Calculated properties

Cs2HgCdCl6 [Fm-3m, #225] by r²SCAN+rVV10 → electron effective mass 0.23 m₀
BaHgSn2Br8 [P-1, #2] by r²SCAN+rVV10 → average atomic basin volume of barium from Bader analysis 29.1 Å^3, average atomic basin volume of mercury from Bader analysis 23.2 Å^3, average atomic basin volume of tin from Bader analysis 25.7 Å^3, average atomic basin volume of bromine from Bader analysis 39.6 Å^3
Cu2ZnF8 [P4/mcc, #124] by HSE06 → calculated direct gap Eg^dir 3.57 eV, calculated band gap including spin-orbit coupling 3.50 eV
GaNbO4 [I-4] by r²SCAN+rVV10 → average atomic basin volume of gallium from Bader analysis 9.1 Å^3, average atomic basin volume of niobium from Bader analysis 12.0 Å^3, average atomic basin volume of oxygen from Bader analysis 20.1 Å^3
Ba4ScPu3O12 [Im-3m, #229] by r2SCAN → first-neighbor distance r(Sc–O) 2.15 Å, first-neighbor distance r(Pu–O) 2.16 Å, first-neighbor distance r(Ba–O) 3.06 Å
Y2Co2Al [Cmmm] by r2SCAN → Y 4d orbital occupancy per atom 2.2, centroid of the occupied Y 4d PDOS (EF = 0) -2.01 eV, Co 3d orbital occupancy per atom 7.8, centroid of the occupied Co 3d PDOS (EF = 0) -2.18 eV, Al 3p orbital occupancy per atom 2.4, centroid of the occupied Al 3p PDOS (EF = 0) -1.84 eV
Cu6GeMoS8 [F-43m, #216] by r2SCAN → n-type DOS effective mass 2.7 m₀, effective DOS Nc (T = 300 K) 1.1e+20 cm⁻³, ΔE to next CB 0.49 eV, effective mass of holes 1.9 m₀, hole DOS effective mass 4.2 m₀, effective density of states for holes at room temperature 2.1e+20 cm⁻³
niobium tetratelluride (NbTe4) [P4/mcc, #124] by r²SCAN+rVV10 → bulk modulus 42 GPa
Cs2TlCuF6 [Fm-3m, #225] by r2SCAN → calculated direct gap Eg^dir 0.78 eV, calculated band gap including spin-orbit coupling 0.76 eV
CsSbClF3 [I-42m, #121] by r²SCAN shifted to the HSE06 gap → refractive index for 589 nm light polarised normal to the c axis 1.79, n (E ∥ c, λ = 589 nm) 1.61
NbVCP [P63mc, #186] by r2SCAN → volume 12 A^3/atom
Sc4Au3Ge [R-3m, #166] by r2SCAN (remark: metallic, and in good metals electrons carry most of the heat) → bulk-to-shear modulus ratio 4.12, longitudinal sound velocity 3.90 km/s, speed of sound (transverse waves) 1.67 km/s, mean sound speed 1.89 km/s, θ_Debye 210 K, minimum lattice thermal conductivity 0.56 W/(m·K)
YTa(PO4)2(SO4) [Cc, #9] by r²SCAN shifted to the HSE06 gap → long-wavelength index of refraction 1.65, ε∞ 2.71, refractive index at 589 nm 1.67, long-wavelength birefringence 0.020, Δn(589 nm) 0.024, Abbe coefficient 38
NaAgMnBr6 [P312, #149] by r²SCAN+U+rVV10 → enthalpy of formation -0.8 eV atom⁻¹
Sc3FeC3 [Cmcm] by r2SCAN → enthalpy of formation -0.5 eV atom⁻¹
Ta2Rh3Ir3 [Pmmm, #47] by r2SCAN → Fermi-level density of states 0.36 per eV per atom
Sc4SeS5 [C2/m, #12] by r2SCAN → average Sc Bader charge 1.86 e, average Se Bader charge -1.28 e, average S Bader charge -1.23 e
Ba3As2 [P-3m1] by r²SCAN+rVV10 → shear modulus G 15.3 GPa, modulus of elasticity 39.8 GPa, negative ratio of transverse to axial strain 0.30, density 4.98 g/cc, bulk modulus 33.1 GPa, universal anisotropy index A^U 0.82; vs observed: Ba3As2 (phase not stated): density = 4.1 g/cm³ (288 K)
Na3Tl(TeO3)2 [P-3, #147] by r2SCAN → n-type DOS effective mass 3.6 m₀, effective DOS Nc (T = 300 K) 1.7e+20 cm⁻³, ΔE to next CB 0.85 eV, effective mass of holes 3.0 m₀, hole DOS effective mass 4.0 m₀, effective density of states for holes at room temperature 2e+20 cm⁻³
Mn4(P4O13)(PO4)(P2O7) [P-1, #2] by r²SCAN+U → bulk modulus 73 GPa
Tl2MgMnF6 [Fm-3m, #225] by r²SCAN+U → ΔE_hull 0.0 meV/atom, density 6.95 g/cc, energy of formation including the spin-orbit interaction -2.795 eV atom⁻¹
NiIrO4 [P2/c, #13] by r²SCAN+U → stiffness matrix element C11 219 GPa, stiffness matrix element C12 124 GPa, stiffness matrix element C13 123 GPa, stiffness matrix element C22 281 GPa, stiffness matrix element C23 119 GPa, stiffness matrix element C33 331 GPa
Sr2HoCu2GaO7 [Ima2, #46] by r2SCAN → bulk-to-shear modulus ratio 1.92, longitudinal sound velocity 5.71 km/s, speed of sound (transverse waves) 3.16 km/s, mean sound speed 3.52 km/s, θ_Debye 448 K, minimum lattice thermal conductivity 1.2 W/(m·K)
Sc4HfCo5 [P4/mmm, #123] by r2SCAN → DOS at EF with SOC 0.34 per eV per atom, cohesive energy including spin-orbit coupling 4.85 eV atom⁻¹